First-principles data

We ran r²SCAN on monoclinic Cd1 Mg1 S2 Se2 Zn2 (Cm) (remark: doubtful: it includes the strain energy of another functional's geometry) and found that its mixing energy relative to MgCdZn2Se4 and MgCdZn2S4 in the Cm structure is -0.914 meV/atom. When monoclinic Cd1 Mg1 S3 Se1 Zn2 (Cm) is calculated with PBE0 (remark: doubtful: it includes the strain energy of another functional's geometry), the mixing energy relative to MgCdZn2Se4 and MgCdZn2S4 in the Cm structure is 7.939 meV/atom.